Task: estimate the optPBE-vdW result for ScZr4Cd (Cmmm) (remark: doubtful: the average over energy may be far from the value at the Fermi level itself, and can even change the other way).
Answer: mean density of states in a window of roughly ±0.2 eV centred on E_F 1.320 states/eV per atom

Q: What does r²SCAN+SOC give for VTaCSe2 (P3m1) (+1.5% biaxial strain in the (11-20) plane, other dimensions held)?
A: The mean density of states in a window of roughly ±0.2 eV centred on E_F is 0.231 states/eV per atom.

Task: estimate the HSE06 result for AgLaRu2Ge2 (P4mm).
Answer: mean density of states in a window of roughly ±0.2 eV centred on E_F 0.201 states/eV per atom

Q: What does r2SCAN give for trigonal BaSi2 ((0001)-plane biaxial strain: -1.5%)?
A: The mean density of states in a window of roughly ±0.2 eV centred on E_F is 0.275 states/eV per atom, the avg. Fermi velocity v_F is 5.758 10⁵ m/s, the isotropically averaged Drude plasma energy is 3.375 eV, the basal-plane Drude plasma energy ħω_p is 3.553 eV, the c-axis Drude plasma frequency is 2.986 eV and the directionally averaged resistivity–mean free path product is 29.04 10⁻¹⁶ Ω m².

Q: What does r²SCAN+D3(BJ)-ATM give for fcc Cu (+2% strain applied along the [001] axis)?
A: The mean density of states in a window of roughly ±0.2 eV centred on E_F is 0.284 states/eV per atom, the avg. Fermi velocity v_F is 11.43 10⁵ m/s, the isotropically averaged Drude plasma energy is 9.307 eV, the basal-plane Drude plasma energy ħω_p is 9.300 eV, the c-axis Drude plasma frequency is 9.321 eV and the directionally averaged resistivity–mean free path product is 6.531 10⁻¹⁶ Ω m².
Experimentally, unstrained Cu (Fm-3m) has a plasma energy of 9.3 eV (bulk, Drude parameter), a plasma energy of 8.76 eV (Drude fit to optical data) and a plasma energy of 9.04 eV (unscreened Drude value).

Q: What does HSE06 give for Ru2Pt (I4/mmm)?
A: The mean density of states in a window of roughly ±0.2 eV centred on E_F is 0.647 states/eV per atom and the avg. Fermi velocity v_F is 7.012 10⁵ m/s.

Q: What does r²SCAN+rVV10 give for Hf3Ru2Ir (P4/mmm)?
A: The mean density of states in a window of roughly ±0.2 eV centred on E_F is 0.455 states/eV per atom.

Task: estimate the HISS result for CaLa2Ga (P4mm).
Answer: mean density of states in a window of roughly ±0.2 eV centred on E_F 0.590 states/eV per atom and avg. Fermi velocity v_F 2.925 10⁵ m/s

Task: estimate the r²SCAN+rVV10 result for V6AlZn (Amm2) (at the lattice parameters of V6AlSn).
Answer: mean density of states in a window of roughly ±0.2 eV centred on E_F 0.951 states/eV per atom

Task: estimate the SCAN result for VTaSi (P4/nmm).
Answer: mean density of states in a window of roughly ±0.2 eV centred on E_F 0.696 states/eV per atom

Q: What does mBEEF give for orthorhombic NiGe (Pnma) ((010)-plane biaxial strain: +1.6%)?
A: The mean density of states in a window of roughly ±0.2 eV centred on E_F is 0.315 states/eV per atom.

Task: estimate the WC result for W2Re (Cmmm).
Answer: mean density of states in a window of roughly ±0.2 eV centred on E_F 0.729 states/eV per atom